DFT results

| Crystal | Symmetry | System | Functional | Remark | Total magnetization of the cell [μ_B] | Maximum local spin moment [μ_B] |
|---|---|---|---|---|---|---|
| In3GaP2As2 | No. 6 | V_As^× (next to 1 Ga and 3 In), supercell of 32 atoms | HSE06 | doubtful | 0.000 | 0.000 |
| Al2AsSb | R3m | neutral Al-on-Sb antisite, 28-atom cell | PBEsol+D3 | doubtful | 0.194 | 0.048 |